DFT results

Crystal  System  Method  Remark  Stable charge state across the a-InGa3Zn2O8 band gap [e]
interstitial Ga near the interface of amorphous Al2O3 on amorphous InGa3Zn2O8  6.7 Å into the amorphous InGa3Zn2O8 from interface 1, bonded to 5 O at charge +3  HSE06  one site in one model; shallow levels aren't counted; includes a wider rearrangement of the stack; the defect moves or rebonds away from this site  3